Computed values

LuSeO$_3$Cl(010) surface (space group No. 62) (6.8 Å thick film) was studied in HSE06 hybrid DFT, where its average distance from each atom to its closest neighbor equals 1.930 Å, its film thickness t from the outermost nuclear positions equals 5.883 Å and its shortest interatomic contact equals 1.677 Å.
In$_2$Ag$_2$Ba(100) surface (space group No. 129) (7.2 Å thick film) was studied in r2SCAN meta-GGA, where its average distance from each atom to its closest neighbor equals 2.930 Å and its shortest interatomic contact equals 2.680 Å.
Within HSE06 hybrid DFT, double perovskite NbScSr$_2$O$_6$(010) surface (space group No. 14) (8.5 Å thick film) is found to have an average distance from each atom to its closest neighbor of 2.037 Å, a film thickness t from the outermost nuclear positions of 7.670 Å and a shortest interatomic contact of 1.827 Å.
Within r2SCAN meta-GGA, GaPd$_5$Pt$_6$(001) surface (space group No. 71) (17.5 Å thick film) is found to have an average distance from each atom to its closest neighbor of 2.718 Å, a film thickness t from the outermost nuclear positions of 15.69 Å and a shortest interatomic contact of 2.639 Å.
A (010) slab of cesium tribromide (CsBr$_3$) (space group No. 62) (9.8 Å thick film) was studied in r2SCAN meta-GGA, where its average distance from each atom to its closest neighbor equals 2.815 Å, its film thickness t from the outermost nuclear positions equals 6.699 Å and its shortest interatomic contact equals 2.502 Å.
In$_2$Cu$_3$Pd$_4$(010) surface (space group No. 12) (8.1 Å thick film) was studied in r2SCAN meta-GGA, where its average distance from each atom to its closest neighbor equals 2.626 Å, its film thickness t from the outermost nuclear positions equals 6.357 Å and its shortest interatomic contact equals 2.501 Å.
Within r2SCAN meta-GGA, CuNi$_3$Co$_3$(10-10) surface (space group No. 176) (11.3 Å thick film) is found to have an average distance from each atom to its closest neighbor of 2.404 Å, a film thickness t from the outermost nuclear positions of 10.47 Å and a shortest interatomic contact of 2.332 Å.
Within r2SCAN meta-GGA, CuPtLa$_2$Ge$_4$(010) surface (space group No. 38) (8.7 Å thick film) is found to have an average distance from each atom to its closest neighbor of 2.610 Å, a film thickness t from the outermost nuclear positions of 7.123 Å and a shortest interatomic contact of 2.393 Å.
An atomically thin sheet of Pd$_2$PtTe$_3$Se$_3$ (space group No. 146) (3L) was studied in r²SCAN+D3(BJ), where its average distance from each atom to its closest neighbor equals 2.592 Å, its geometric thickness (center to center of the outermost atoms) equals 12.84 Å and its average spacing between adjacent layers equals 5.070 Å.
Within r2SCAN meta-GGA, the (11-20) surface of PdAuSnSb (space group P3m1) (4.2 Å film) is found to have an average distance from each atom to its closest neighbor of 2.651 Å, a film thickness t from the outermost nuclear positions of 2.825 Å and a shortest interatomic contact of 2.620 Å.
WCaRa$_2$O$_6$(110) surface (space group No. 225) (9.0 Å thick film) was studied in r2SCAN meta-GGA, where its average distance from each atom to its closest neighbor equals 2.143 Å, its film thickness t from the outermost nuclear positions equals 8.552 Å and its shortest interatomic contact equals 1.814 Å.
Within r2SCAN meta-GGA, NiCa$_6$As$_2$(10-10) surface (space group No. 189) (20.4 Å thick film) is found to have an average distance from each atom to its closest neighbor of 2.997 Å, a film thickness t from the outermost nuclear positions of 19.21 Å and a shortest interatomic contact of 2.874 Å.